Computed values

GeSi3 (#146), neutral silicon vacancy defect (site 3 of 5), Si-rich environment, 24 atoms per supercell by DFT (PBE) → energy of formation 3.4 eV
gallium aluminum arsenide (GaAlAs2) (#156), neutral aluminum-on-arsenic antisite defect (next to 3 Al and 1 Ga), -0.8% biaxial (0001) strain, 36-atom supercell, elemental reference states by DFT (PBEsol) → energy of formation 3.3 eV